1. TaTiNbMo5 [Fmm2]: MACE-MPA-0 (machine-learned potential) enthalpy of mixing ΔH_mix from the I4/mmm end members TaNb2Mo5 and TaTi2Mo5 -7.294 meV per atom